Calculated properties

diamond cubic Si, Fe_Si defect by HSE06 → nearest-neighbour distance d_NN of Fe (neighbour: Si), charge +1 2.40 angstrom, displacement of Fe from the lattice site in charge state +1 0.02 angstrom